Simulation summary

4H-SiC, Li atom occupying a C lattice site (Li_C), 4H polytype, quasi-cubic (k) C site, charge +1, Li relaxed off the site, like an interstitial beside a vacancy by r²SCAN → d(Li–C) for the nearest C atom among the neighbours of Li and of its original site 1.90 Å, Li–C bond-stretching force constant (closest C atom among the neighbours of Li and of its original site) 5.5 eV/Å², d(Li–C) for the 2nd–3rd closest C neighboring Li or its starting site 1.94 Å, Li–C stretching force constant for the 2nd to 3rd nearest C atoms among the neighbors of Li and of its initial site 4.4 eV/Å², distance r(Li–Si) to the 2 nearest Si atoms adjacent to Li or to its site before relaxation 2.21 Å, Li–Si stretching force constant for the 2 nearest Si atoms among the neighbors of Li and of its initial site 6.0 eV/Å²